Computed values

* tetragonal LaPt₂Zn₂ (space group I4/mmm), (100) slab, 8.0-Å-thick slab: HSE06 (remark: doubtful) density of states within about 0.2 eV of the Fermi energy 0.381 states/eV per atom
* tetragonal Zr₄AgZn (space group P4/mmm), (110) slab, 9.2-Å-thick slab: r2SCAN density of states within about 0.2 eV of the Fermi energy 1.085 states/eV per atom
* IrRhZnSn, (110)-oriented slab, ca. 9 Å thick, outermost iridium exchanged for platinum: rev-vdW-DF2 density of states within about 0.2 eV of the Fermi energy 0.333 states/eV per atom
* monoclinic Hf₂TiN₂ (space group C2/m): HSE06 density of states within about 0.2 eV of the Fermi energy 0.271 states/eV per atom
* cubic In (space group P4₁32), (001) slab, 8.1-Å-thick slab: GAM (remark: doubtful) density of states within about 0.2 eV of the Fermi energy 0.427 states/eV per atom
* tetragonal YRh₂B₂C (space group I4/mmm), (100) slab, 5.6-Å-thick slab: SCAN+rVV10 density of states within about 0.2 eV of the Fermi energy 0.344 states/eV per atom
* FePt₂, (101̄0)-oriented slab, ca. 15 Å thick, outermost iron exchanged for osmium: HSE06 density of states within about 0.2 eV of the Fermi energy 0.438 states/eV per atom, DOS spin polarization near EF -20.65 %, max. atomic spin moment ms 3.658 μB
* tetragonal BaLa₃ (space group P4/mmm), (110) slab, 13.1-Å-thick slab: LDA density of states within about 0.2 eV of the Fermi energy 1.821 states/eV per atom
* tetragonal Sr₃BiS₄ (space group I4/mmm), (100) slab, 12.0-Å-thick slab: r2SCAN+SOC density of states within about 0.2 eV of the Fermi energy 0.232 states/eV per atom
* NbRu5Si4 (space group P4/mmm): TASK (remark: doubtful) density of states within about 0.2 eV of the Fermi energy 0.319 states/eV per atom
* tetragonal Pd₈Te (space group I4/mmm), (110) slab, 11.7-Å-thick slab: HSE06 density of states within about 0.2 eV of the Fermi energy 0.702 states/eV per atom
* monoclinic Y₆ZnSe₅ (space group C2/m), (010) slab, 18.2-Å-thick slab: r2SCAN density of states within about 0.2 eV of the Fermi energy 0.364 states/eV per atom
* Ca4Ag2Ga (space group R-3m): PBEsol density of states within about 0.2 eV of the Fermi energy 0.570 states/eV per atom, Hill shear modulus 18.85 GPa, aggregate Young's modulus Y (VRH) 47.64 GPa, c11 60.53 GPa, c12 25.04 GPa, c13 18.78 GPa
* orthorhombic CaRhSn₂ (space group Cmcm), (001) slab, 14.9-Å-thick slab: r2SCAN+SOC (remark: doubtful) density of states within about 0.2 eV of the Fermi energy 0.415 states/eV per atom
* rhombohedral AgCu₈ (space group R3̄), (0001) slab, 6.3-Å-thick slab: PBEsol density of states within about 0.2 eV of the Fermi energy 0.290 states/eV per atom
* monoclinic Zr₂NiCu (space group P2₁/m), (001) slab, 11.9-Å-thick slab: vdW-DF-C09 density of states within about 0.2 eV of the Fermi energy 1.020 states/eV per atom
* rhombohedral AgCu₃Ni₂Sn₂ (space group R3̄m): r2SCAN density of states within about 0.2 eV of the Fermi energy 0.346 states/eV per atom
* rhombohedral Y₄Ag₂InGa (space group R3̄m): HSE06 density of states within about 0.2 eV of the Fermi energy 0.489 states/eV per atom
* Mg2LaAs2 (space group P-3m1), (10-11) surface, 10.0 Å film: r2SCAN+SOC density of states within about 0.2 eV of the Fermi energy 0.438 states/eV per atom
* orthorhombic BaCa₂Au₂ (space group Cmc2₁), (010) slab, 14.6-Å-thick slab: HSE06 (remark: doubtful) density of states within about 0.2 eV of the Fermi energy 0.618 states/eV per atom
* monoclinic Sc₄SbBi₃ (space group P2/c), (110) slab, 10.6-Å-thick slab: PBEsol density of states within about 0.2 eV of the Fermi energy 0.214 states/eV per atom
* Hf2RuSi2 (space group P4/mbm), (100) surface, 12.5 Å film: r2SCAN+SOC density of states within about 0.2 eV of the Fermi energy 0.535 states/eV per atom
* tetragonal Co₂NiAg (space group I4/mmm), (100) slab, 5.4-Å-thick slab: r2SCAN density of states within about 0.2 eV of the Fermi energy 0.942 states/eV per atom, DOS spin polarization near EF -68.01 %, max. atomic spin moment ms 2.109 μB
* monoclinic Fe₄Pt₃Pd₂ (space group C2/m), (001) slab, 7.7-Å-thick slab: BEEF-vdW density of states within about 0.2 eV of the Fermi energy 0.788 states/eV per atom, DOS spin polarization near EF -61.41 %, max. atomic spin moment ms 3.204 μB